Calculated properties

formula  space group  case  functional  remark  result  experiment
Ni₄In  Imma  -  r²SCAN  -  magnetic moment 0.3 μB per atom  -
ScMnH₅  C2/c  -  PBEsol  -  calculated band gap 0.0 eV  -
Rb₂O  Fm-3m  on the lattice of K2O  SevenNet-0 (machine-learned potential)  -  shear modulus (Hill average) 18.32 GPa; Young's modulus (Hill average) 49.07 GPa; elastic constant C11 112.3 GPa; elastic constant C12 20.35 GPa; elastic constant C44 8.78 GPa; Poisson's ratio (Hill average) 0.340  -
Na₅CuAs₂  R-3m  -  MACE-MPA-0 (machine-learned potential)  -  elastic constant C44 3.61 GPa; Poisson's ratio (Hill average) 0.345  -
paramelaconite (Cu₄O₃)  -  +1.5% uniaxial strain along [100], other dimensions held  HSE06  -  magnetic moment 0.3 μB per atom  -
InB₃P₃As  Cm  +1% biaxial strain in the (001) plane, other dimensions held  r²SCAN  -  energy relative to the unstrained cell 2.452 meV/atom; mean in-plane stress, positive in tension 2.651 GPa  -
SrTaSbO₆  P312  -  r²SCAN  doubtful  hole mass (harmonic mean over directions) 6.329 m_e  -
ordered Cd₀.₂₅Hg₀.₅Zn₀.₂₅Te  I-4  -  SOGGA  doubtful: the gap is so narrow that the bands may be crossed or inverted  calculated band gap 0.1 eV  -
ScBi  Pm-3m  -  SCAN  -  density of states within about 0.2 eV of the Fermi level 1.370 states/eV per atom  -
YCuSe₂  C2/m  -  PBEsol  -  formation energy -1.2 eV per atom  -
InGaO₃  Cmc2₁  -  HSE06+D3  -  calculated smallest direct gap 3.533 eV  InGaO3 (β-Ga2O3 type, C2/m): band gap 3.3 eV (approximate)
Hf2N2O  C2/m  -2% biaxial strain in the (001) plane  PET-OMat-S+D3(BJ) (machine-learned potential)  -  energy relative to the unstrained cell 12.90 meV/atom; mean in-plane stress, positive in tension -8.999 GPa  -
VSn₂PtS₈  P2/m  -1.2% uniaxial strain along [100]  rev-vdW-DF2  -  magnetic moment 0.1 μB per atom  -
BaMnNiAs₂  I-4m2  spins 120° spiral  PBEsol  -  density of states within about 0.4 eV of the Fermi level 0.785 states/eV per atom; largest spin moment on one atom 2.702 μB  -
CoAl₆Ge₂  P-6  -  PBEsol  -  volume 16 Å³ per atom  -
Ga3AlPAs3  P3m1  -  r²SCAN  -  elastic constant C33 173.5 GPa; elastic constant C44 38.77 GPa; Poisson's ratio (Hill average) 0.242; Vickers hardness (empirical estimate) 7.236 GPa; longitudinal speed of sound in a polycrystal 5.524 km/s; transverse speed of sound in a polycrystal 3.225 km/s  -
Sc₂LiAgSe₄  Ima2  -  MACE-MPA-0+D3(BJ) (machine-learned potential)  -  formation energy -1.4 eV per atom  -
BaSnF₆  Fm-3m  -  evGW@r2SCAN  -  calculated band gap 11.9 eV  -
ordered Ta₀.₅Nb₀.₅W₃  P4/mmm  +3% biaxial strain in the (001) plane, other dimensions held  r²SCAN  doubtful: the k-mesh, or the interpolation on it, may be too coarse  density of states within about 0.2 eV of the Fermi level 0.377 states/eV per atom  -
C₃₂H₂₂Br₂O₂  P-1  -  SCAN  -  calculated smallest direct gap 2.877 eV  -
FeRuGa  Cm  -  r²SCAN  not the ground state  magnetic moment 0.9 μB per atom  -
rock-salt HgSe  -  at 6 GPa  r²SCAN  -  lattice constant a 5.609 Å; density 10.52 g/cm³; mean distance to the nearest neighbour 2.804 Å; shortest distance from Se to its first shell of neighbours 2.804 Å; longest distance from Se to its first shell of neighbours 2.804 Å; change in volume -7.184 %  HgSe (cubic, F-43m) at ambient pressure: density 8.21 g/cm³ (298 K)
Rh₃Ni₃Ru₂Al₈  P4/mmm  P4/mmm order with 67% unlike pairs  HSE03+SOC  -  density of states within about 0.4 eV of the Fermi level 0.294 states/eV per atom  -
BaSrIrZn₆  P3m1  -  PET-OMat-S (machine-learned potential)  doubtful: it relaxed to a cell whose proportions differ from the given one's by over 8%  volume 22 Å³ per atom  -